DFT results

Fe4Ni5Zn (Pmmm), (110) surface | DFT-r2SCAN | surface energy σ 2.1 J m-2
Mo2CrLiO8(100) surface (P-1, triclinic) | r2SCAN+U | surface energy σ 0.5 J m-2